Computed values

At the rev-vdW-DF2 level, the band of the O-C stretch of CH3 bonded to O (the 3rd highest in wavenumber of 3 such; one mode per cell) at the reacting site before the step O-Hf(OMe)3* → O-HfH(OMe)2* + H2C=O (earlier: Hf(OMe)4 monomer binds at O-H and loses OMe as MeOH) on (101)-oriented alpha-cristobalite SiO2 with 4.9 Q3 Si-OH surface sites per nm² (supercell cross-section 1.6 nm²) (remark: not checked against measurements) shows an infrared band strength per cell for out-of-plane polarisation of 0.0 km/mol.
At the r2SCAN+rVV10 level, the band of the bend of SiH bonded to three Si (2 modes per cell) at the reacting site after the step GeH3CH3(g) → GeH2CH3* + H* (at the two atoms of one dimer (bare Si and bare Si)) on silicon (001) (clean, 2x1 reconstruction) (supercell cross-section 2.4 nm²) (remark: not checked against measurements; the product may have lower forms) shows an infrared band strength per cell for out-of-plane polarisation of 0.6 km/mol.